Relaxed structures from a DFT study of interstitial He at the perfect screw dislocation in Si (Fd-3m)

They can include metastable forms and reference structures, such as a clean host or a free molecule. Learned potentials proposed many of the starting structures, and made any amorphous part.

The defect in the dipole's cell (HeSi576), relaxed in r2SCAN:
577
Lattice="20.3435 -18.8596 1.9249 19.8426 18.8596 -1.9245 0 0 15.3992" pbc="T T T"
Si 28.871 9.841 -0.914
Si 26.632 6.734 -0.673
Si 13.28 8.962 -0.695
Si 26.642 9.083 -0.692
Si 13.277 6.607 -0.626
Si 15.502 9.762 -0.553
Si 24.407 13.013 -0.562
Si 17.759 5.869 -0.453
Si 24.42 5.925 -0.489
Si 19.969 9.035 -0.485
Si 22.189 9.844 -0.515
Si 15.503 12.118 -0.532
Si 22.185 12.202 -0.481
Si 17.719 12.928 -0.456
Si 24.421 3.568 -0.363
Si 19.976 6.679 -0.432
Si 22.216 2.759 -0.279
Si 17.788 3.516 -0.31
Si 17.701 15.284 -0.345
Si 19.912 16.101 -0.312
Si 19.854 18.453 -0.082
Si 26.681 -0.372 0.046
Si 15.734 0.359 -0.024
Si 39.069 0.378 -0.033
Si 34.601 3.464 0.033
Si 13.57 -0.456 0.05
Si 5.599 0.445 0.069
Si 30.888 3.692 0.129
Si 28.802 0.532 0.346
Si 5.492 2.788 0.34
Si 24.643 -3.508 0.402
Si 13.502 -2.815 0.362
Si 26.864 -2.7 0.544
Si 11.316 -3.701 0.648
Si 7.723 3.51 0.596
Si 11.299 -6.019 0.73
Si 7.711 5.885 0.694
Si 29.138 -6.669 0.832
Si 9.925 6.653 1.044
Si 29.932 6.851 1.02
Si 9.923 9.018 0.964
Si 29.969 9.164 1.013
Si 9.042 -6.666 1.06
Si 31.351 -5.895 1.166
Si 31.333 -3.517 1.249
Si 12.158 9.764 1.182
Si 12.207 2.675 1.348
Si 14.408 5.841 1.346
Si 27.709 6.04 1.268
Si 25.533 9.86 1.277
Si 25.537 12.223 1.318
Si 6.762 -2.66 1.378
Si 27.541 3.717 1.405
Si 16.631 6.637 1.446
Si 23.309 6.708 1.445
Si 16.625 8.991 1.387
Si 23.309 9.065 1.397
Si 18.844 9.801 1.437
Si 14.37 12.928 1.362
Si 4.544 -3.484 1.495
Si 33.561 -2.779 1.457
Si 14.426 3.483 1.496
Si 21.094 5.899 1.505
Si 18.838 12.156 1.463
Si 21.055 12.964 1.464
Si 10.288 -0.55 1.6
Si 25.423 2.79 1.62
Si 21.116 3.543 1.641
Si 21.032 15.319 1.585
Si 33.444 -0.423 1.697
He 32.922 2.182 1.747
Si 18.909 2.728 1.651
Si 35.681 0.359 1.825
Si 23.325 -0.394 1.938
Si 2.2 0.415 1.883
Si 12.407 0.352 1.884
Si 18.987 0.379 1.915
Si 25.485 0.427 1.872
Si 16.781 -0.436 1.96
Si 6.681 -0.335 2.015
Si 19.192 -16.129 2.13
Si 35.582 2.712 2.062
Si 21.393 -15.308 2.174
Si 21.271 -3.549 2.213
Si 16.831 -2.788 2.188
Si 21.352 -12.953 2.313
Si 19.082 -6.709 2.336
Si 21.3 -5.903 2.347
Si 14.618 -3.589 2.293
Si 23.481 -2.734 2.263
Si 4.37 3.576 2.268
Si 14.657 -13.054 2.427
Si 16.88 -12.235 2.351
Si 23.568 -12.148 2.394
Si 16.869 -9.874 2.416
Si 23.565 -9.791 2.432
Si 19.091 -9.066 2.371
Si 14.628 -5.942 2.422
Si 25.786 -6.629 2.511
Si 10.153 -2.771 2.516
Si 12.395 -9.076 2.641
Si 25.783 -8.984 2.571
Si 12.413 -6.731 2.643
Si 28.03 -3.495 2.584
Si 8.821 2.869 2.642
Si 30.856 3.757 2.6
Si 28.022 -5.863 2.698
Si 8.715 0.564 2.922
Si 28.781 0.604 2.867
Si 31.066 6.05 2.871
Si 11.06 5.849 3.038
Si 28.854 9.901 2.994
Si 32.501 -6.743 3.089
Si 7.926 -5.855 3.058
Si 7.943 -3.489 3.158
Si 30.236 -2.76 3.205
Si 28.744 2.921 3.215
Si 11.067 3.482 3.179
Si 13.283 6.634 3.228
Si 26.62 6.754 3.239
Si 13.275 8.996 3.156
Si 26.634 9.107 3.201
Si 15.502 9.779 3.285
Si 22.187 9.836 3.334
Si 15.494 12.138 3.296
Si 24.405 13.002 3.28
Si 34.694 -3.567 3.386
Si 17.755 5.859 3.395
Si 24.408 5.942 3.383
Si 19.972 6.672 3.418
Si 19.968 9.028 3.363
Si 22.185 12.193 3.366
Si 17.714 12.94 3.386
Si 36.914 -2.778 3.505
Si 3.398 -2.719 3.473
Si 15.565 2.694 3.48
Si 17.781 3.505 3.54
Si 24.379 3.587 3.544
Si 17.693 15.297 3.493
Si 19.906 16.106 3.533
Si 22.194 2.763 3.612
Si 36.861 -0.421 3.711
Si 26.754 -0.332 3.749
Si 3.249 -0.379 3.795
Si 15.607 0.352 3.835
Si 32.455 0.383 3.774
Si 39.074 0.384 3.784
Si 19.838 18.458 3.778
Si 13.382 -0.46 3.933
Si 20.096 -0.41 3.871
Si 5.413 0.437 3.883
Si 22.283 0.411 3.853
Si 17.984 -15.348 4.043
Si 22.507 -16.095 4.074
Si 17.947 -3.576 4.129
Si 20.157 -2.762 4.11
Si 30.361 -0.543 4.142
Si 34.464 3.492 4.106
Si 20.223 -12.186 4.246
Si 24.631 -3.49 4.249
Si 13.49 -2.804 4.212
Si 5.487 2.795 4.187
Si 18.001 -12.996 4.251
Si 24.689 -12.931 4.321
Si 20.214 -9.829 4.298
Si 22.438 -9.022 4.342
Si 15.75 -6.731 4.333
Si 22.433 -6.663 4.296
Si 17.968 -5.93 4.256
Si 32.204 2.738 4.257
Si 13.51 -12.249 4.43
Si 15.748 -9.088 4.358
Si 24.656 -5.853 4.393
Si 26.85 -2.664 4.368
Si 26.911 -12.149 4.496
Si 13.529 -9.892 4.503
Si 26.91 -9.795 4.512
Si 11.257 -3.52 4.465
Si 7.668 3.686 4.481
Si 11.259 -5.891 4.572
Si 7.672 6.004 4.558
Si 29.144 -6.684 4.685
Si 29.138 -9.043 4.759
Si 9.928 9.025 4.814
Si 9.923 6.667 4.889
Si 29.967 6.756 4.853
Si 29.992 9.096 4.857
Si 9.03 -6.614 4.952
Si 31.395 -6.015 5.001
Si 31.404 -3.693 5.066
Si 27.765 5.925 5.118
Si 12.157 9.775 5.057
Si 25.512 9.891 5.142
Si 6.774 -2.695 5.202
Si 12.22 2.646 5.226
Si 14.408 5.829 5.193
Si 16.627 8.991 5.225
Si 25.52 12.242 5.182
Si 14.383 12.906 5.214
Si 4.553 -3.502 5.333
Si 33.586 -2.79 5.321
Si 27.731 3.55 5.254
Si 16.631 6.633 5.292
Si 23.298 6.717 5.31
Si 23.299 9.073 5.258
Si 18.846 9.801 5.282
Si 18.842 12.159 5.303
Si 21.062 12.968 5.309
Si 8.698 0.531 5.441
Si 14.437 3.467 5.351
Si 21.085 5.905 5.362
Si 21.043 15.325 5.423
Si 18.892 2.73 5.511
Si 25.525 2.793 5.458
Si 21.094 3.55 5.513
Si 33.648 -0.42 5.605
Si 6.578 -0.37 5.718
Si 18.966 0.379 5.745
Si 25.673 0.445 5.696
Si 35.824 0.364 5.696
Si 16.777 -0.439 5.766
Si 23.453 -0.377 5.783
Si 2.203 0.414 5.772
Si 19.13 -16.124 5.943
Si 12.304 0.322 5.88
Si 21.356 -15.316 5.998
Si 16.823 -2.789 6.031
Si 35.638 2.706 5.976
Si 14.613 -3.597 6.139
Si 21.284 -3.536 6.068
Si 23.499 -2.721 6.122
Si 4.364 3.573 6.107
Si 21.349 -12.962 6.158
Si 16.869 -12.218 6.202
Si 23.57 -12.158 6.242
Si 19.091 -9.057 6.224
Si 19.087 -6.7 6.19
Si 21.307 -5.892 6.199
Si 14.643 -13.018 6.305
Si 16.868 -9.86 6.267
Si 23.561 -9.802 6.28
Si 14.629 -5.95 6.264
Si 8.832 2.754 6.346
Si 25.789 -9.018 6.413
Si 12.405 -6.728 6.444
Si 25.783 -6.655 6.354
Si 28.005 -3.501 6.405
Si 31.107 3.493 6.44
Si 12.399 -9.084 6.461
Si 28.007 -5.869 6.539
Si 10.162 -2.88 6.513
Si 31.126 5.861 6.645
Si 30.36 -0.573 6.66
Si 10.268 -0.575 6.782
Si 28.874 9.846 6.835
Si 7.904 -5.836 6.941
Si 30.256 -2.883 6.916
Si 11.042 5.843 6.88
Si 32.501 -6.73 6.984
Si 11.034 3.476 7
Si 26.636 6.744 7.043
Si 13.281 8.962 7
Si 26.642 9.091 7.022
Si 7.91 -3.477 7.053
Si 28.909 2.779 7.145
Si 13.277 6.607 7.071
Si 15.505 9.756 7.131
Si 15.51 12.108 7.138
Si 24.403 13.016 7.148
Si 34.717 -3.6 7.231
Si 24.426 5.932 7.225
Si 19.966 9.038 7.219
Si 22.185 9.847 7.194
Si 22.181 12.205 7.223
Si 17.724 12.924 7.234
Si 3.418 -2.721 7.313
Si 15.577 2.702 7.344
Si 17.758 5.872 7.25
Si 19.975 6.681 7.277
Si 17.713 15.278 7.338
Si 36.926 -2.79 7.362
Si 17.785 3.519 7.404
Si 24.438 3.577 7.382
Si 19.922 16.097 7.376
Si 32.41 0.328 7.51
Si 22.23 2.764 7.451
Si 3.382 -0.377 7.649
Si 36.892 -0.439 7.601
Si 19.873 18.449 7.599
Si 20.079 -0.408 7.7
Si 26.665 -0.369 7.732
Si 15.735 0.36 7.679
Si 22.285 0.41 7.662
Si 39.079 0.382 7.652
Si 13.571 -0.456 7.753
Si 5.606 0.439 7.763
Si 22.495 -16.091 7.905
Si 18.019 -15.34 7.908
Si 17.94 -3.57 7.977
Si 20.151 -2.759 7.957
Si 28.785 0.542 8.004
Si 5.499 2.785 8.025
Si 34.531 3.468 7.993
Si 18.005 -12.988 8.096
Si 20.225 -12.183 8.09
Si 20.217 -9.828 8.145
Si 22.434 -6.667 8.145
Si 17.962 -5.926 8.106
Si 24.642 -3.507 8.1
Si 13.503 -2.815 8.064
Si 24.69 -12.932 8.177
Si 15.746 -9.087 8.213
Si 22.439 -9.023 8.189
Si 15.742 -6.73 8.185
Si 24.657 -5.866 8.239
Si 26.864 -2.697 8.241
Si 32.316 2.642 8.225
Si 13.515 -12.233 8.29
Si 7.727 3.508 8.288
Si 26.904 -12.131 8.393
Si 13.517 -9.869 8.359
Si 26.906 -9.781 8.387
Si 11.302 -6.02 8.435
Si 11.317 -3.702 8.352
Si 7.712 5.882 8.391
Si 29.142 -6.675 8.529
Si 29.142 -9.038 8.609
Si 9.925 6.649 8.743
Si 30.026 6.644 8.668
Si 9.922 9.012 8.662
Si 30.025 9.013 8.69
Si 9.045 -6.661 8.794
Si 31.359 -5.912 8.865
Si 31.359 -3.54 8.949
Si 27.764 6.005 8.945
Si 12.158 9.753 8.882
Si 12.202 2.674 9.049
Si 14.404 5.842 9.047
Si 25.537 9.857 8.99
Si 25.537 12.221 9.027
Si 6.76 -2.661 9.091
Si 27.79 3.688 9.052
Si 16.626 6.642 9.146
Si 16.62 8.997 9.084
Si 23.311 9.066 9.105
Si 18.839 9.804 9.138
Si 14.394 12.865 9.051
Si 4.54 -3.481 9.2
Si 33.606 -2.846 9.162
Si 14.419 3.484 9.198
Si 21.1 5.9 9.212
Si 23.318 6.708 9.157
Si 18.833 12.158 9.163
Si 21.05 12.968 9.166
Si 10.286 -0.551 9.304
Si 25.593 2.794 9.297
Si 21.027 15.322 9.286
Si 33.532 -0.512 9.401
Si 18.916 2.731 9.362
Si 21.129 3.544 9.361
Si 35.745 0.34 9.529
Si 23.341 -0.383 9.64
Si 2.215 0.414 9.57
Si 12.404 0.351 9.585
Si 18.988 0.38 9.62
Si 25.509 0.432 9.576
Si 16.781 -0.437 9.663
Si 6.678 -0.335 9.72
Si 19.189 -16.123 9.783
Si 21.392 -15.304 9.842
Si 35.763 2.693 9.794
Si 21.278 -3.544 9.913
Si 16.83 -2.79 9.89
Si 4.384 3.576 9.948
Si 21.348 -12.951 10.006
Si 19.085 -6.705 10.036
Si 21.304 -5.898 10.047
Si 14.617 -3.595 9.994
Si 23.489 -2.727 9.962
Si 16.879 -12.225 10.055
Si 23.566 -12.148 10.089
Si 16.871 -9.867 10.118
Si 23.564 -9.791 10.129
Si 19.093 -9.061 10.073
Si 14.628 -5.951 10.124
Si 14.655 -13.032 10.155
Si 25.789 -6.63 10.209
Si 10.151 -2.773 10.219
Si 12.411 -9.098 10.342
Si 25.784 -8.985 10.268
Si 12.413 -6.748 10.344
Si 28.042 -3.498 10.278
Si 8.815 2.868 10.342
Si 28.026 -5.866 10.394
Si 31.228 3.44 10.424
Si 28.814 0.562 10.523
Si 31.173 5.811 10.53
Si 8.711 0.564 10.626
Si 11.056 5.847 10.738
Si 28.903 9.793 10.678
Si 32.506 -6.757 10.79
Si 7.93 -5.863 10.781
Si 7.943 -3.493 10.873
Si 30.259 -2.78 10.894
Si 28.96 2.855 10.898
Si 11.06 3.481 10.879
Si 13.28 6.632 10.93
Si 26.667 6.712 10.929
Si 13.273 8.994 10.86
Si 26.66 9.07 10.893
Si 15.501 9.771 10.994
Si 22.182 9.84 11.035
Si 15.497 12.124 11.011
Si 24.399 13.004 10.982
Si 34.747 -3.657 11.063
Si 17.75 5.864 11.096
Si 24.444 5.925 11.079
Si 19.968 6.675 11.117
Si 19.962 9.031 11.064
Si 22.179 12.197 11.068
Si 17.714 12.932 11.094
Si 36.944 -2.809 11.2
Si 3.392 -2.716 11.176
Si 15.557 2.692 11.179
Si 17.77 3.508 11.238
Si 24.489 3.57 11.227
Si 17.697 15.287 11.206
Si 19.906 16.103 11.242
Si 22.266 2.763 11.304
Si 36.923 -0.455 11.402
Si 26.783 -0.343 11.442
Si 32.594 0.239 11.437
Si 3.245 -0.375 11.497
Si 15.603 0.35 11.535
Si 39.122 0.372 11.476
Si 19.843 18.453 11.492
Si 13.378 -0.466 11.633
Si 20.106 -0.407 11.572
Si 5.408 0.441 11.585
Si 22.298 0.412 11.556
Si 22.528 -16.094 11.74
Si 18.109 -15.342 11.742
Si 17.951 -3.575 11.829
Si 20.163 -2.759 11.81
Si 30.423 -0.554 11.785
Si 34.724 3.479 11.768
Si 20.231 -12.179 11.946
Si 24.639 -3.49 11.945
Si 13.487 -2.811 11.912
Si 5.478 2.798 11.886
Si 18.013 -12.991 11.952
Si 24.691 -12.931 12.015
Si 20.221 -9.823 11.998
Si 22.443 -9.018 12.041
Si 15.752 -6.734 12.035
Si 22.437 -6.66 11.995
Si 17.97 -5.93 11.956
Si 13.542 -12.253 12.147
Si 15.755 -9.092 12.065
Si 24.66 -5.852 12.091
Si 26.86 -2.672 12.061
Si 32.629 2.516 12.071
Si 26.912 -12.151 12.193
Si 13.537 -9.899 12.217
Si 26.908 -9.798 12.209
Si 11.254 -3.532 12.164
Si 7.661 3.686 12.181
Si 11.26 -5.907 12.268
Si 7.669 6.004 12.258
Si 29.141 -6.692 12.384
Si 29.136 -9.049 12.457
Si 9.925 9.023 12.516
Si 9.053 -6.688 12.642
Si 30.044 6.563 12.572
Si 9.92 6.665 12.59
Si 30.032 8.96 12.553
Si 31.393 -6.033 12.701
Si 31.408 -3.716 12.765
Si 27.799 5.879 12.82
Si 12.154 9.773 12.762
Si 25.521 9.876 12.824
Si 6.767 -2.687 12.903
Si 12.212 2.645 12.925
Si 14.405 5.828 12.894
Si 16.622 8.993 12.936
Si 23.304 9.066 12.947
Si 25.524 12.23 12.871
Si 14.383 12.889 12.939
Si 4.547 -3.498 13.036
Si 33.641 -2.943 12.991
Si 14.43 3.466 13.05
Si 27.883 3.513 12.96
Si 16.627 6.635 12.996
Si 23.306 6.709 12.993
Si 18.843 9.801 12.986
Si 18.839 12.159 13.013
Si 21.058 12.97 13.013
Si 8.693 0.533 13.145
Si 21.089 5.902 13.052
Si 21.038 15.327 13.133
Si 33.763 -0.632 13.232
Si 18.898 2.729 13.193
Si 25.63 2.779 13.16
Si 21.106 3.547 13.182
Si 6.571 -0.364 13.422
Si 35.879 0.327 13.37
Si 18.965 0.377 13.44
Si 25.706 0.432 13.398
Si 16.776 -0.442 13.463
Si 23.473 -0.376 13.483
Si 2.204 0.413 13.481
Si 19.251 -16.134 13.622
Si 12.301 0.321 13.578
Si 35.886 2.693 13.607
Si 21.437 -15.313 13.687
Si 16.821 -2.793 13.729
Si 14.61 -3.603 13.838
Si 21.291 -3.534 13.767
Si 23.508 -2.72 13.82
Si 4.368 3.575 13.819
Si 21.364 -12.959 13.855
Si 16.884 -12.219 13.915
Si 23.579 -12.153 13.94
Si 19.099 -9.054 13.926
Si 19.091 -6.698 13.89
Si 21.312 -5.89 13.899
Si 14.665 -13.039 14.022
Si 16.877 -9.861 13.974
Si 23.567 -9.798 13.979
Si 14.625 -5.959 13.964
Si 8.824 2.756 14.05
Si 25.792 -9.016 14.113
Si 12.4 -6.74 14.144
Si 25.784 -6.655 14.053
Si 28.004 -3.503 14.101
Si 12.397 -9.099 14.161
Si 28.007 -5.87 14.237
Si 10.161 -2.883 14.208
Si 30.354 -0.565 14.304
Si 10.266 -0.577 14.479
Si 32.587 2.502 14.507
Si 7.909 -5.851 14.61
Si 30.25 -2.872 14.599
Si 11.04 5.844 14.581
Si 31.096 5.886 14.576
Si 32.497 -6.732 14.692
Si 7.912 -3.488 14.735
Si 11.03 3.476 14.702
Si 34.716 -3.623 14.967
Si 3.412 -2.718 15.018
Si 32.488 0.203 14.992
Si 15.579 2.701 15.036
Si 36.921 -2.797 15.074
Si 28.779 2.804 15.053
Si 36.879 -0.446 15.317
Si 3.376 -0.375 15.359
Si 20.078 -0.411 15.394
Si 22.284 0.406 15.352
Si 22.504 -16.093 15.627
Si 18.195 -15.336 15.582
Si 17.939 -3.573 15.675
Si 20.151 -2.762 15.653
Si 18.035 -12.991 15.797
Si 20.245 -12.176 15.792
Si 20.228 -9.823 15.846
Si 22.437 -6.665 15.846
Si 17.959 -5.93 15.805
Si 24.692 -12.929 15.879
Si 15.74 -9.094 15.915
Si 22.446 -9.02 15.889
Si 15.739 -6.734 15.886
Si 24.658 -5.865 15.939
Si 13.488 -12.243 16.011
Si 26.905 -12.129 16.094
Si 13.506 -9.874 16.061
Si 26.906 -9.778 16.089
Si 29.141 -9.034 16.311
